Simulation summary

Compound & Symmetry & System & Theory & Remark & Mean electron effective mass [m_e] \\
\hline
CsGeI₃ & P4/mbm & - & PBEsol & - & 0.11 \\
alpha-Ga4GeO8 & C2/m & -2% biaxial strain in the (010) plane & PBEsol & - & 0.27 \\
PbSrTi₂O₆ & Amm2 & - & r²SCAN & - & 0.80 \\
ScGa₃O₆ & R3̄ & keeping the ScIn₃O₆ lattice & LDA & - & 0.27 \\
W₂Mo₂Se₃Te₅ & P3m1 & - & rev-vdW-DF2 & doubtful & 0.57 \\
YScGa₄N₆ & Cm & ε_biax = +2.4% in the (001) plane, all other strains zero & PBE & - & 0.39 \\
Sc₄GaN₅ & C2/m & - & PBE & - & 0.31 \\
Mo₂Se₃Te & P3m1 & uniaxial strain ∥ [112̄0]: -1% & PBE+D3(BJ) & doubtful & 0.53 \\
CrO & P4₂/mmc & (001) in-plane biaxial strain of +1.6% & PBEsol & - & 0.66 \\
Cd₃ZnCl₈ & - & nanosheet & LDA & - & 0.42 \\
Pb₆SeTe₅ & C2/m & (100) in-plane biaxial strain of +2.4% & GLLB-SC & - & 0.17 \\
ZrTiCl₈ & P2 & (001) in-plane biaxial strain of +1.5% & LDA & - & 4.34 \\
InGaB₂N₄ & Pm & - & LDA & - & 0.28 \\
ZnSnO₃ & C2/m & - & PBEsol & - & 0.23 \\
GeSi5 & P3m1 & +2% biaxial strain in the (0001) plane & GFN1-xTB (tight binding) & - & 0.32 \\
TiSi₂O₆ & C222 & (001) in-plane biaxial strain of +1.5% & PBEsol & doubtful & 2.62 \\
CaPbSn₂O₆ & P4/mmm & - & PBE & - & 0.22 \\
HfTiGe₂O₈ & Pm & uniaxial strain ∥ [010]: +0.8% & GLLB-SC & doubtful & 7.12 \\
SnGeSi₂O₈ & Pm & - & r²SCAN & - & 0.36 \\
YLu₂ScO₆ & R3 & (112̄0) in-plane biaxial strain of -1% & r²SCAN & - & 0.55 \\
NaLiMg2F6 & Amm2 & at 5 GPa & LDA & - & 0.57 \\
In₃Al₂P₂Sb₃ & Imm2 & - & PBE & doubtful: the gap is so narrow that the bands may be inverted & 0.03 \\
SnGeS₂ & Pmn2₁ & - & vdW-DF & - & 0.49 \\
CdZn₂Se₃ & P3m1 & uniaxial strain ∥ [112̄0]: +1% & PBE & - & 0.08 \\